DFT results

Crystal; Symmetry; System; Theory; Remark; Result
GeMg₄O₅; I4/mmm, #139; at 5 gigapascals; r2SCAN; -; "index of refraction n for 589 nm light 2.145; index of refraction n for 193 nm light 2.168; extinction coefficient κ (λ = 193 nm) 0.438"
Sr2InAg4Ga3; P-4m2; -; r2SCAN; -; "index of refraction n for 589 nm light 1.308; index of refraction n for 193 nm light 1.007; extinction coefficient κ (λ = 193 nm) 1.673"
V₆GePb; Pm-3, #200; at 6 gigapascals; r2SCAN; doubtful: two programs disagree under PBEsol; "index of refraction n for 589 nm light 3.358; extinction coefficient κ (λ = 589 nm) 3.811"
Pd-Pt-Sn compound PdPt₃Sn₈; Pm-3m, #221; -; r2SCAN; doubtful; "index of refraction n for 589 nm light 2.786; index of refraction n for 193 nm light 1.083"
Hf₄Si₂AsS; P-6m2, #187; -; MS-PBEl; doubtful; "index of refraction n for 589 nm light 2.953; extinction coefficient κ (λ = 589 nm) 2.888"
Pb₂HgSnS₄ (lead mercury tin sulfide); Pmm2, #25; -; PBEsol; doubtful; index of refraction n for 589 nm light 4.324
ScSiIO₆; P312, #149; -; r2SCAN; doubtful: two programs disagree under PBEsol; "index of refraction n for 589 nm light 3.342; extinction coefficient κ (λ = 589 nm) 0.123"
Zr-Au-In compound Zr₂AuIn₃; R-3m, #166; -; WC; doubtful; index of refraction n for 589 nm light 3.478
CsAgBr₂Cl; I4/mmm, #139; -; PBEsol; -; "index of refraction n for 589 nm light 1.022; extinction coefficient κ (λ = 589 nm) 1.057; index of refraction n for 193 nm light 2.119; extinction coefficient κ (λ = 193 nm) 0.618; wavenumber of the lowest-lying optical phonon at the Brillouin zone centre (negative if imaginary) 22.37 cm⁻¹"
LaIn₂BiSe₄ (lanthanum indium bismuth selenide); P2/m, #10; under biaxial strain of +2.4% in the (010) plane; SOGGA; doubtful; "index of refraction n for 589 nm light 4.279; extinction coefficient κ (λ = 589 nm) 2.310"
Ga6As3P2Sb; Cm; +3% uniaxial strain along [001]; r2SCAN; doubtful; "index of refraction n for 589 nm light 4.039; extinction coefficient κ (λ = 589 nm) 1.372"
RuCo5Al4; P4/mmm; at 5 GPa; PBEsol; doubtful; "index of refraction n for 589 nm light 3.131; extinction coefficient κ (λ = 589 nm) 3.651"